DFT results

combined attack of HF and H3O⁺ on Ge(OH)3-OH with Ge–O bond breaking in aqueous medium, with 3 extra water molecules treated explicitly, 1 mol L⁻¹ preassembled etchant, via an associative pathway by ωB97M-V/C-PCM//B3LYP-D4 (remark: this method missed its lab check; the change with temperature is unreliable) => log10 of the reaction rate per bond in 1/s from the Eyring equation at 80 °C with the preassociated etchant complex at 1 M 6.1
monoclinic HfO2 (P21/c), Lu-on-Hf substitution next to a Sn-on-Hf substitution, charge +1, spin 1, about C1 symmetry, nucleus: O with 3 Hf at 2.03 to 2.16 Å, 2.79 Å from the atom with the most spin by r2SCAN on HSE06 geometries => ¹⁷O nuclear quadrupole coupling e²Qq/h -1.28 MHz, spin density integrated over the atom's Voronoi cell 0.065 electrons
transition state of the gas-phase addition W((CH3)3CN)2(N(CH3)2)2 + CH3OH → W((CH3)3CNH)((CH3)3CN)(N(CH3)2)2(CH3O), singlet pathway by ωB97X-D3(BJ) => length of the H-O bond being cleaved 1.22 Å, Mayer bond order of the breaking H–O bond 0.47, r(W–O) for the bond being formed 2.42 Å, Mayer bond order of the incipient W···O bond 0.33, r(H–N) for the bond being formed 1.27 Å, Mayer bond order of the incipient H···N bond 0.43
a-InGaZnO (In:Ga:Zn = 2:1:3), O atom (bonded to 4 In; 3.78 Å from the defect) at an O vacancy holding one H (charge -1; as H on metal; the missing O was bonded to 1 In and 2 Zn; nearest metals Zn at 1.2 Å, In at 1.8 Å, Zn at 2.0 Å, Zn at 3.2 Å and Zn at 3.3 Å) by r2SCAN (remark: not checked against measurements; a learned potential made the glass; it may ionize in a larger cell; metals trap two of the electrons, and in HSE06 such forms are almost never as stable as charge +1; without the cell's charged background, about 0.2 eV higher per unit of positive charge; with the core hole its sign may differ) => initial-state contribution to the O 1s binding energy shift from the average over O atoms in the defect-free film -0.23 eV, initial-state ΔBE(O 1s) vs. the same atom without the defect 0.01 eV
silicon-doped GaAlAs2 (P-4m2) containing 6.8×10²⁰ cm⁻³ of substitutional Si_As (3.12% of that sublattice), ordered alloy, neutral dopants in a periodic supercell, undoped r2SCAN lattice parameters, without SOC by HSE06 on r2SCAN geometries (remark: not checked against measurements) => distance of the Fermi level below the top of the valence band when as many holes are added to the undoped host's rigid bands 0.188 eV, DOS at the Fermi level in the rigid-band approximation (undoped host, same hole density) 5.7e+21 per eV per cm³
am-Al2O3 with a surface OH concentration of 7.2 per nm², C atom (in C2H6Al; bonded to 3 H and Al; one of 2 alike) of the adsorbed product of the step O-H* + AlMe3 → O-AlMe2* + CH4, surface concentration Γ = 0.90 nm⁻² by r2SCAN ΔSCF on r2SCAN+rVV10 geometries (remark: its lab check passed, but had no case like this; one small patch, and a learned potential made the glass; the surface is metastable, as it has a lower form; the product may have lower forms) => C 1s BE (vs. E_vac of the adsorbate-free surface, one-point calibration to experiment) 288.67 eV
a-In2O3, In atom (bonded to 6 O; 2.59 Å from the defect) at an O vacancy (charge +2; the missing O was bonded to 3 In; nearest metals In at 2.3 Å, In at 2.3 Å, In at 2.6 Å, In at 3.0 Å and In at 3.5 Å) by r2SCAN (remark: such values missed their lab check, which had only other elements; a learned potential made the glass; includes a lasting rearrangement of the glass) => C_Q (e²qQ/h) of ¹¹⁵In 206 MHz, EFG asymmetry parameter η 0.70
amorphous ternary oxide containing indium and zinc in a mole ratio of 2 to 1, O atom (bonded to 3 In; 3.39 Å from the defect) at an O vacancy (charge +2; the missing O was bonded to 4 In and 1 Zn; nearest metals In at 2.3 Å, In at 2.3 Å, Zn at 2.4 Å, In at 2.4 Å and In at 2.5 Å) by r2SCAN (remark: such values missed their lab check; a learned potential made the glass) => C_Q (e²qQ/h) of ¹⁷O 3.76 MHz, EFG asymmetry parameter η 0.57
activated complex in the gas-phase protolytic reaction between GeCl2F2 and HF that yields GeClF3 and HCl, singlet pathway by ωB97X-D3(BJ) => length of the Ge-Cl bond being cleaved 2.41 Å, Mayer bond order of the breaking Ge–Cl bond 0.62, length of the H-F bond being cleaved 1.14 Å, Mayer bond order of the breaking H–F bond 0.47, r(Ge–F) for the bond being formed 1.92 Å, Mayer bond order of the incipient Ge···F bond 0.56
Pt (Fm-3m), pure shear stress on the (110) plane in the [1-10] direction by PBEsol (remark: sensitive to the electronic smearing) => Cauchy shear stress τ under 1.4% shear deformation 0.72 GPa, Cauchy shear stress τ under 3.5% shear deformation 1.76 GPa
rhombohedral LaAlO3 (R-3c), Mg on Al's site next to N on O's site, charge +4, C1 symmetry, local vibrational mode: the 2nd highest of 4 found about its light atoms, mainly a stretch of O-N by RPBE at r2SCAN's lattice (remark: its lab check passed, but had no case like this) => harmonic vibrational frequency 1038 1/cm
amorphous In-Ga-Zn oxide (In:Ga:Zn = 3:2:1), O atom (bonded to 2 In and 1 Ga; 3.94 Å from the defect) at an O vacancy holding two H (charge 0; as two H on metals; the missing O was bonded to 3 In and 1 Ga; nearest metals In at 2.1 Å, Ga at 2.2 Å, In at 2.4 Å, In at 2.4 Å and Ga at 3.7 Å) by r2SCAN (remark: not checked against measurements; a learned potential made the glass; with the core hole its sign may differ) => initial-state contribution to the O 1s binding energy shift from the average over O atoms in the defect-free film -0.14 eV, initial-state ΔBE(O 1s) vs. the same atom without the defect -0.04 eV
OsAl (Pm-3m), I bound to the Os vacancy, I adjacent to 8 Al and 6 Os by r2SCAN => I Bader charge -0.67 e, V_Bader(I) 22.1 Å³
NiAl(210) (Pm-3m), slab thickness 15.4 Å, 1×1 cell, relaxed, interplanar spacing at the cleavage plane 0.64 Å, terminations Ni and Al, Al side, Al site at depth 1.12 Å from the outermost atom by r2SCAN (remark: r2SCAN probably overstates the clean faces' magnetism) => outward relaxation relative to the bulk-terminated position 0.10 Å, displacement parallel to the surface from the ideal bulk site 0.04 Å, Bader charge 1.60 e, shortest Al-Ni interatomic distance 2.421 Å
low-cristobalite SiO2(101) (single-silanol coverage: 4.9 nm⁻²), band of the antisymmetric C-H stretch of CH2 bonded to C and Ru (2 modes per cell) at the reacting site after the step O-H* + Ru(EtCp)(dmpd) → O-Ru(dmpd)* + EtCpH (dmpd = 2,4-dimethylpentadienyl), 1.6 nm² supercell by r2SCAN+rVV10 (remark: such values missed their lab check in r2SCAN+rVV10; the product may have lower forms) => harmonic vibrational frequency of the band's lowest mode 3145 1/cm, upper end of the band's harmonic frequency range 3159 1/cm
reaction cyclo[CCHCHCHCH]* → CHCHCHCHC* on Si/Ti-terminated C54-TiSi2(131) (axes a < b < c) by r2SCAN+rVV10//rev-vdW-DF2 (remark: not checked against measurements) => ΔEr (each adsorbed species calculated separately) 0.42 eV